Calculated properties

rev-vdW-DF2 predicts that the band of the Si-O stretch of O bonded to Hf and Si (mixed with the symmetric Hf-O stretch of O bonded to Hf and Si; the highest in wavenumber of 3 such; one mode per cell) at the reacting site after the step O-H* + (O)2HfCl2* → (O)3HfCl* + HCl (earlier: HfCl4 binds at O-H and loses Cl as HCl, then the grafted group loses Cl as HCl to another O-H) on amorphous SiO₂ with 4.1 OH/nm² (computational cell 1.5 nm² in area) (remark: one small patch, and a learned potential made the glass; the product may have lower forms) has an average interatomic distance in the bonds that stretch of 1.623 angstrom.